With HSE, we obtain for gadolinium tungstate (space group C2/c) a calculated band gap of 5.2 eV.
Calculations on CaLaRh4Ge4 (space group P4/mmm) with r²SCAN yield an average Bader volume per Ca atom of 13.5 Å³, an average Bader volume per La atom of 21.1 Å³, an average Bader volume per Rh atom of 19.2 Å³ and an average Bader volume per Ge atom of 17.8 Å³.
With r²SCAN, we obtain for HfCuAuAl (space group F-43m) a formation energy per atom of -0.4 eV/atom.
Calculations on LaRuSn2 (space group Cmcm) with r²SCAN yield a volume-normalized absorption cross section of a small nanosphere in water (400–700 nm) of 14 μm²/μm³ and a volume-normalized absorption cross section of a small nanosphere in water (700–1350 nm) of 4.7 μm²/μm³.
With r²SCAN, we obtain for Ca6Pd2Sn (space group Immm) a Ca 3d PDOS at E_F (states/eV/Ca atom) of 0.35, a Pd 4d PDOS at E_F (states/eV/Pd atom) of 0.080, a Sn 5s PDOS at E_F (states/eV/Sn atom) of 0.014 and a Sn 5p PDOS at E_F (states/eV/Sn atom) of 0.25.
With r2SCAN+rVV10, we obtain for NpCl6 (space group R-3) a formation energy per atom of -1.6 eV/atom.
Calculations on CaPtZn2 (space group Pnma) with r²SCAN yield a size of the Zn NMR quadrupolar coupling C_Q of 28.0 MHz and a highest-frequency Zn NQR line of 7.97 MHz.
With r2SCAN+U, we obtain for CaV4O10 (space group Pmm2) an average Bader volume per Ca atom of 11.7 Å³, an average Bader volume per V atom of 7.4 Å³ and an average Bader volume per O atom of 14.9 Å³.
Calculations on hexagonal cesium cadmium bromide with r2SCAN+rVV10 yield a per-atom electron population of the occupied Cs(5p) states of 6.0, a band center ε_5p − E_VBM of occupied Cs states of -6.73 eV, a per-atom electron population of the occupied Cd(4d) states of 10, a band center ε_4d − E_VBM of occupied Cd states of -7.17 eV, a per-atom electron population of the occupied Br(4p) states of 5.7 and a band center ε_4p − E_VBM of occupied Br states of -1.29 eV.
Calculations on LaRh6Ge3Si (space group P-6m2) with r²SCAN yield a volume-normalized absorption cross section of a small nanosphere in water (400–700 nm) of 13 μm²/μm³ and a volume-normalized absorption cross section of a small nanosphere in water (700–1350 nm) of 4.4 μm²/μm³.
With r2SCAN shifted to the HSE06 gap, we obtain for Ca2Ru7O18 (space group P-1) a n(0) of 3.71, an ε_inf of 13.7, a RI at 589 nm of 3.98, a long-wavelength refractive-index anisotropy of 0.383, a double refraction for 589 nm light of 1.951 and a direct optical absorption onset E_onset at 1 μm⁻¹ of 1.21 eV.
With r2SCAN+rVV10 shifted to the HSE06 gap, we obtain for Rb3K3CaBr8 (space group R-3m) a direct optical absorption onset E_onset at 1 μm⁻¹ of 5.69 eV, a calculated onset energy in excess of the band gap E_g of 0.02 eV, a direct optical absorption onset E_onset at 10 μm⁻¹ of 6.44 eV, an α_dir(589 nm) of 0.00 per μm and an ideal solar cell efficiency η (thickness L = 0.5 μm, direct absorption) of 0.0 %.
Calculations on TlAgBiCl6 (space group C2) with HSE yield a largest unsigned sphere-projected magnetic moment among silver sites of 0.38 μ_B and a largest unsigned sphere-projected magnetic moment among chlorine sites of 0.12 μ_B.
With r2SCAN+rVV10, we obtain for the 119Sn Mössbauer spectrum of K2In2SnSe6 (space group C2/m) a δ(Sn) relative to CaSnO3 or SnO2 of 1.32 mm/s, a quadrupolar splitting for Sn of 0.24 mm/s, a main component V_zz of the EFG tensor at Sn of -2.91 ×10²¹ V/m² and a tin electric field gradient (EFG) asymmetry parameter of 0.08.
Calculations on In2UBr4Cl2 (space group C2/m) with r2SCAN+U yield a volume per atom of 36 Å3/atom.
Calculations on CuSnH2F8 (space group P-1) with r2SCAN+rVV10 yield a conduction-band effective mass of 18.00 m₀.